First-principles data

| Crystal | Space group | Case | Method | Remark | Result |
|---|---|---|---|---|---|
| α-quartz GeO2 | P3121 | vacancy of Ge next to interstitial H, charge 0, spin 1/2, about C1 symmetry, nucleus: Ge with 4 O at 1.73 to 1.78 Å, 1.78 Å from the atom with the most spin | PBEsol on HSE06 geometries | - | e²qQ/h of ⁷³Ge -9.88 MHz; spin-up minus spin-down electron count in the atom's Voronoi cell -0.007 electrons |
| hexagonal La2O3 | P-3m1 | Ge on La's site next to Y on La's site, charge 0, spin 1/2, about Cs symmetry, nucleus: Ge with 4 O at 1.88 to 1.93 Å, part of the defect and with the most spin | DD-PBE0 on HSE06 geometries | this charge is never the stable one | e²qQ/h of ⁷³Ge 24.6 MHz; spin-up minus spin-down electron count in the atom's Voronoi cell 0.435 electrons |
| α-Al2O3 | R-3c | Ge on Al's site next to Si on Al's site, charge -1, spin 1/2, about C3 symmetry, nucleus: Ge with 3 O at 2.04 Å, part of the defect and with the most spin | DD-PBE0 on HSE06 geometries | this charge is never the stable one | e²qQ/h of ⁷³Ge 159 MHz; spin-up minus spin-down electron count in the atom's Voronoi cell 0.562 electrons |
| C | Fd-3m, #227 | Ge–O defect pair (GeC–OC), charge +1, spin 1/2, about Cs symmetry, nucleus: Ge with 1 O at 1.77 Å and 3 C at 1.77 to 1.78 Å, part of the defect, 2.73 Å from the atom with the most spin | HSE | - | e²qQ/h of ⁷³Ge -155 MHz; quadrupolar asymmetry parameter η_Q 0.05; spin-up minus spin-down electron count in the atom's Voronoi cell 0.009 electrons; spin-up minus spin-down p occupation in the atom's PAW sphere 0.001 electrons; N_d↑ − N_d↓ in the atom's PAW sphere 0.002 electrons |